When rhombohedral PtSeS (R3m) is calculated with r²SCAN+D4, the calculated Eg^dir is 1.14 eV.
When monoclinic SiSeS (P2_1/c) is calculated with vdW-DF-cx, the cell volume per atom is 24.6 Å³/atom.
We ran DFT (r2SCAN) on rhombohedral Ti7Cd3C4 (R-3m) and found that its modulus of elasticity in shear is 72 GPa and its modulus of elasticity in tension is 183 GPa.
We ran hybrid DFT (HSE06) on orthorhombic InSb3O6 (Pbca) and found that its calculated energy band gap is 2.54 eV.
When tetragonal La4NdRu4As2P2O6 (I4/mmm) is calculated with DFT (r2SCAN), the formation energy with respect to competing phases is 53 meV atom⁻¹ and the total DOS at the Fermi energy is 0.23 per eV per atom.
When BaSnGe (P3m1) is calculated with DFT (r2SCAN), the net spin moment is 0.00 Bohr magnetons per atom.
We ran DD-r²SCANH with spin-orbit coupling on rhombohedral HgHfF6 (R-3) and found that its calculated energy band gap is 8.48 eV.
We ran r²SCAN+rVV10 on tetragonal ZnBe4Te5 (I-4m2) and found that its formation energy per atom is -0.46 eV atom⁻¹.